Calculated properties

Al₅FeHf [P4/mmm] / r²SCAN / modulus of rigidity: 82 GPa / Young's modulus (Y): 197 GPa
CrK₂O₃ [C2/c] / r2SCAN+U / bulk modulus B_0: 61 GPa
N₈Sc₅Zr₃ [R3̄m] / PBEsol / room-temperature resistivity: 10.7 μΩ·cm
O₄SnSr₂ [Cmce] / HSE06 / ε_∞: 3.49 / lowest optical phonon frequency at Γ: -23 cm-1 / maximum zone-center phonon frequency with LO-TO splitting: 768 cm-1
Zr5TaN6 [C2/m] / r²SCAN / volume: 11.8 A^3/atom
Cu₂S₃Si [Cmc2₁] / r²SCAN / volume: 17.4 A^3/atom
Cu₂SSe₂Zr [C2/m] / Boltzmann equation in r2SCAN / off-diagonal share of the lattice thermal conductivity at 300 K from r2SCAN Boltzmann transport: 9.58 % / κ_L,max/κ_L,min at 300 K (r2SCAN, BTE): 2.09 / smallest principal value of the lattice thermal conductivity tensor at 300 K from the Boltzmann transport equation with r²SCAN: 0.99 W m⁻¹ K⁻¹ / mean phonon Γ/ω at 300 K (r2SCAN BTE): 5.19 % / mean phonon thermal conductivity at 300 K calculated with the r2SCAN functional: 1.61 W m⁻¹ K⁻¹
Ge₃Ti₂ [Cmce] / r²SCAN / current spin polarisation (positive for majority spin): 0.00 % / minimum plasma energy ħω_p over all directions: 1.62 eV / maximum directional plasma frequency ω_p,max: 2.98 eV / resistivity × mean free path (ρλ): 27.1 10⁻¹⁶ Ω m² / resistivity × electron MFP, best axis: 18.4 10⁻¹⁶ Ω m² / ρλ along the worst axis: 64.5 10⁻¹⁶ Ω m²